{"compound": "amorphous HfO2 with 6.7 OH per nm²", "system": "surface Hf atom (bonded to 6 O, and to Br of the adsorbate; 3.1 Å below the adsorbate-free surface's top heavy atom) beside intact adsorbed SiBr4, coverage 0.84 per nm²", "method": "HSE06 ΔSCF on r2SCAN+rVV10 geometries", "remark": "its lab check passed, but had no case like this; one small patch, and a learned potential made the glass; its calibration, in a metal, may not carry over; at best metastable, as a reacted form is lower; less sure for a transition metal in a compound", "core-level Hf 4f7/2 binding energy (from the vacuum level of the adsorbate-free surface, calibrated to one measured line) [eV]": 21.03}